Formula; Symmetry; Functional; net spin moment [μB/atom]
CsK6Lu7Hf5O24; C2/m, monoclinic; r2SCAN; 0.00